First-principles data

formula	system	method	remark	¹¹⁵In quadrupolar coupling constant C_Q [MHz]	η_Q
amorphous form of InGaZnO4	In atom (bonded to 6 O at 2.06 to 2.54 Å), defect-free quenched configuration #2	DFT (r2SCAN)	such values missed their lab check, which had only other elements; a learned potential made the glass	-295	0.78